First-principles data

monoclinic Pb2Sn6Se7S [Cm, no. 8]
functional: HSE06
formation energy from the elements: -0.45 eV atom⁻¹

cubic Ni-Co-Sn compound Ni2CoSn [F-43m, no. 216]
functional: PBEsol
formation energy from the elements: -0.02 eV atom⁻¹

NiAgB2F8 [P-3m1]
functional: PBEsol
formation energy from the elements: -2.10 eV atom⁻¹

monoclinic HfV2Te4 (hafnium vanadium telluride) [C2/m, no. 12]
functional: r²SCAN
remark: not the ground state; doubtful: it includes the strain energy of another functional's geometry
formation energy from the elements: -0.66 eV atom⁻¹